Q: What does r²SCAN with HSE06 band edges give for La on Sr's site in SrCa(CO3)2 (Pmc21) (in the growth that favours it most) (remark: further charges may be stable)?
A: The E<sub>form</sub> at the VBM (q = +1) is -3.25 eV, the E<sub>form</sub> at the VBM (q = 0) is 2.03 eV and the E<sub>form</sub> at the VBM (q = -1) is 7.25 eV.